* amorphous In-Zn-O with In:Zn = 1:2, In atom (bonded to 5 O at 2.08 to 2.28 Å), undefected host, quenched structure no. 6: HSE06 on r²SCAN geometries (remark: such values missed their lab check, which had only other elements; a learned potential made the glass) ¹¹⁵In nuclear quadrupole coupling constant (C_Q) 313 MHz
* AlN (wurtzite), Zn content 16.7% and Ti content 16.7% of cation sites, (0001) thin film, -2% epitaxial strain, one Al32Zn8Ti8N48 SQS supercell, lowest unconstrained path found for ferroelectric switching of 48 f.u.: HSE06 on r²SCAN+rVV10 geometries calculated band-gap energy (at the transition state) 2.46 eV
* zinc-blende ZnS, palladium replacing zinc (Pd_Zn): HSE (remark: a charge may not be stable) minimum stable charge state -2 e
* c-boron monoarsenide, titanium replacing boron (Ti_B), total magnetization (μB): 0 for q = +1, 1 for q = 0, metastable minimum for q = +1: DD-r²SCAN offset ΔQ of the potential energy curve minima for charge states +1 and 0 0.58 amu^½ Å, ΔR_max between charge states +1 and 0 0.02 Å
* clean amorphous Al2O3, C atom (bonded to 2 O and C) of intact adsorbed acetic acid, adsorbed at a surface density of 0.90 × 10¹⁴ per cm²: r²SCAN+rVV10 (remark: one small patch, and a learned potential made the glass; at best metastable, as a reacted form is lower) min. C-O bond distance 1.26 Å, length of the longest carbon–oxygen bond 1.29 Å, bond length d(C-C) 1.48 Å, vertical distance above the highest heavy atom of the adsorbate-free surface 1.1 Å
* pristine Ir(111), ordered monolayer of the phosphonic acid C6H7O3P (R-PO(OH)2 → RPO3* + H2, R = phenyl): r²SCAN+rVV10 on rev-vdW-DF2 geometries (remark: not checked against measurements; a thicker slab probably binds a little more strongly; a small difference, which magnifies errors) incremental reaction energy per added molecule (3.93 → 4.49 nm⁻², negative if exothermic) -2.0 eV, incremental reaction energy per added molecule (4.49 → 5.24 nm⁻², negative if exothermic) -2.1 eV
* Zn on Si's site near the interface of amorphous SiO2 on amorphous InGaZnO4, 0.5 Å into the amorphous SiO2 from interface 2, at a site bonded to 4 O: r²SCAN (remark: one site in one model; includes a wider rearrangement of the stack; not converged with the cell's size; the same calculation in HSE06 missed its lab check) -1/-2 CTL referenced to the VBM of amorphous InGaZnO4 0.60 eV
* solid Sn(C5H8NS2)(tBu)2Cl (C5H8NS2 has SMILES S=C([S-])N1CCCC1), ordered representation of a disordered molecular crystal, in space group P21/c, primitive cell containing 8 formula units: r²SCAN+rVV10//rev-vdW-DF2 (remark: the same calculation in rev-vdW-DF2 missed its lab check on differences between like compounds) static-lattice sublimation energy 137.8 kJ mol⁻¹, sublimation enthalpy at 298 K from the static energy with a −2RT correction 132.8 kJ mol⁻¹
* transition state for the gas-phase protolysis reaction BBrI2 + HI → BI3 + HBr, singlet-state reaction: ωB97X-D3(BJ) breaking B–Br bond length 2.12 Å, B-Br Mayer bond order (breaking bond) 0.87, breaking H–I bond length 1.86 Å, H-I Mayer bond order (breaking bond) 0.53, length of the forming B–I bond 2.32 Å, MBO of the forming B–I bond 0.85
* reaction [Hf(OH)2(H2O)6]²⁺ + C9H7NO ⇌ [Hf(C9H6NO)(OH)(H2O)5]²⁺ + 2 H2O in aqueous solution, ligand, in any protonation state: 8-hydroxyquinolinate: PBE0-D3(BJ)/SMD//B3LYP-D4 with no outer waters (remark: not checked against measurements, and ωB97M-V/SMD's mean absolute error on binding constants is 9.3 log units) log_10 K (25 °C) 7.7
* reaction of water with SiF3–CH2Si(OH)3 (model compound for SiC or SiCO) that cleaves the Si–C linkage in aqueous solution, neat H₂O, associative path, 3 added explicit H₂O: PBE0-D3(BJ)/SMD//B3LYP-D4 (remark: this method missed its lab check) reactant-complex free energy at 25 °C, referenced to the free reactants 3.9 kJ mol⁻¹, Gibbs energy of the addition intermediate at 25 °C measured from the isolated reactants 19.8 kJ mol⁻¹, ΔG(TS2) vs. separated reactants (Si–C scission, 2 H transfers, 25 °C) 152.4 kJ mol⁻¹, G(product complex) − G(separated reactants) at 25 °C -67.0 kJ mol⁻¹
* amorphous MgSiO3, one He atom, at one cell's lowest site, centred 2.64 Å from the nearest atom of the undisturbed glass, closest contact He to O 2.67 Å: rev-vdW-DF2 on r²SCAN+rVV10 geometries (remark: not checked against measurements; a learned potential made the glass) incorporation energy E_inc (free-gas reference, negative means bound) 0.04 eV
* splitting of the silicon–nitrogen bond of SiF2-NH in the SiF2NH(SiH2NH)3 ring, a molecular model of silicon nitride, on reaction with H3PO4 in water, extra explicit waters: 3, etchant: 1 M, mechanism: associative: r²SCAN-D4/SMD//B3LYP-D4 (remark: this method missed its lab check; the change with temperature is unreliable; ωB97M-V's Si-N barriers are far below those from measured etch rates) per-bond log10 TST rate (rate in s⁻¹) for 1 M etchant at T = 80 °C 4.4, per-bond log10 TST rate (rate in s⁻¹) for 1 M etchant at T = 160 °C 4.0
* near-interface Ga_Al in an a-Al2O3/a-In3GaZn2O8 stack, 2.3 Å into the amorphous Al2O3 from interface 2, at a site bonded to 4 O, Fermi level at the VBM of amorphous In3GaZn2O8, against α-Ga and fcc Al: HSE (remark: one site in one model; a hybrid's energy for a metal is a doubtful reference; not checked against measurements) formation energy, charge state 0 3.04 eV
* atomic I adsorbed on Ru(0001) precovered with 0.6 cymene per nm², 1.59 nm² cell, cymene: p-cymene: rev-vdW-DF2 shortest interfacial I–Ru bond, adsorbate I to surface Ru 2.73 Å
* InMe3 adsorbed on amorphous Ta2O5 with 4.7 OH per nm², molecular adsorbate, areal density 0.79 nm⁻²: rev-vdW-DF2//r²SCAN+rVV10 (remark: not checked against measurements; partly dissociated, with a bond stretched by over 18%; distant slab atoms move, so it may depend on the cell's size; one small patch, and a learned potential made the glass; the surface is metastable, as it has a lower form) adsorption energy (negative if bound) -1.09 eV
* Si(110) surface with all other sites capped by H, band of the Ge-Si stretch of SiH2 bonded to Cl and Ge (one mode per cell) at the reacting site before the step SiH2Cl* → SiH* + HCl(g) (at two bonded surface atoms (Ge-SiH2Cl and Ge-H)), cell area 1.3 nm²: rev-vdW-DF2 (remark: not checked against measurements; less sure, as it couples to atoms that were held) IR intensity per cell from the dynamic dipole normal to the surface 0.0 km/mol
* amorphous In-Ga-Zn-O (In:Ga:Zn = 2:1:3), O atom (neighbours In at 2.16 Å (which has 6 O), In at 2.17 Å (6 O), In at 2.19 Å (5 O), In at 2.20 Å (5 O); 2.98 Å from the defect) at an O vacancy (charge +2; the missing O was bonded to 2 In and 2 Zn; nearest metals In at 2.3 Å, In at 2.6 Å, Zn at 2.7 Å, Zn at 3.0 Å and Zn at 3.1 Å), 1 eV broadening, energies calibrated against the measured ZnO peak: r²SCAN with a full core hole (remark: such values missed their lab check; a learned potential made the glass) photon energy at which the O K-edge absorption cross section first reaches 0.25 Mb 531.60 eV, absorption-weighted mean photon energy ⟨E⟩ at the O K edge from 528 to 548 eV 538.12 eV, energy of the 1st of 3 peaks in the oxygen K-edge X-ray absorption spectrum 533.0 eV, O K-edge XAS peak position (peak 2 of 3) 538.1 eV, energy of the 3rd of 3 absorption maxima at the oxygen K edge 540.4 eV
* Zn2SnO4 (space group P4122), interstitial N: r²SCAN QTAIM charge of the N atom with the defect in the +3 charge state 0.51 e, QTAIM charge of the N atom with the defect in the +2 charge state 0.22 e, QTAIM charge of the N atom with the defect in the +1 charge state -0.27 e, QTAIM charge of the N atom with the defect in the 0 charge state -0.50 e, QTAIM charge of the N atom with the defect in the -1 charge state -0.94 e
* gas-phase protolysis Pt(CH3)2(cod) + HBr → Pt(CH3)(cod)Br + CH4, cod: 1,5-cyclooctadiene: ωB97M-V//ωB97X-D3(BJ) (remark: this method missed its lab check on activation energies) H(TS) − H(separated reactants) at 298 K on the singlet (S = 0) surface 29.5 kJ mol⁻¹
* amorphous InGaZnO4 with 6.9 OH per nm², Al atom (in C2H6AlO; bonded to O and C, and to 2 O of the surface) of the adsorbed product of the step O-AlEt2* + H2O → O-AlEt(OH)* + C2H6 (earlier: AlEt3 monomer binds at O-H and loses Et as C2H6), coverage 0.86 per nm²: HSE06 ΔSCF on r²SCAN+rVV10 geometries (remark: its lab check passed, but had no case like this; one small patch, and a learned potential made the glass; the surface is metastable, as it has a lower form; its calibration, in a metal, may not carry over; the product may have lower forms) E_B(Al 2p3/2) (adsorbate-free surface E_vac = 0, calibrated to one experimental line) 77.78 eV
* gas-phase conversion of SiHCl3 to SiHCl2OCH2CH3 via protonolysis by CH3CH2OH with release of HCl: transition-state theory with Eckart tunneling on PBE0-D3(BJ)//ωB97X-D3(BJ) (remark: the same calculation in ωB97M-V missed its lab check on rates; part of the path wasn't followed, so the barrier may be higher) log10 of the high-pressure-limit rate constant (cm³ molecule⁻¹ s⁻¹) at 100 °C -20.8, log10 of the high-pressure-limit rate constant (cm³ molecule⁻¹ s⁻¹) at 200 °C -19.6, log10 of the high-pressure-limit rate constant (cm³ molecule⁻¹ s⁻¹) at 300 °C -18.8, log10 of the high-pressure-limit rate constant (cm³ molecule⁻¹ s⁻¹) at 400 °C -18.2
* ZnO (zinc monoxide), indium–silver complex (In_Zn–Ag_Zn), most favourable atomic arrangement for each defect charge: r²SCAN (remark: not checked against measurements) Ω_rel at q = 0 14.6 Å³, slope of the defect formation energy versus biaxial strain in the (001) plane (tensile positive) for charge state 0 -152 meV/%, strain sensitivity of the defect formation energy under [100] uniaxial tensile stress, signed minimum over orientations (q = 0) -42 meV/%, dE_f/dε for uniaxial stress ∥ [100] (ε > 0 in tension, q = 0, max. over orientations) -39 meV/%
* SiO2(101) (α-cristobalite, 4.9 single silanols/nm²), band of the Si-O stretch of OH bonded to Si (mixed with the motion of the slab's own bonds; the lower in wavenumber of 2 such; one mode per cell) at the reacting site after the step O-Ru(C5H5)* + H2O → O-Ru(OH)* + CpH (earlier: RuCp2 binds at O-H and loses Cp as CpH), cell area 1.6 nm²: r²SCAN+rVV10 (remark: not checked against measurements; the product may have lower forms) IR intensity per cell from the dynamic dipole normal to the surface 1.4 km/mol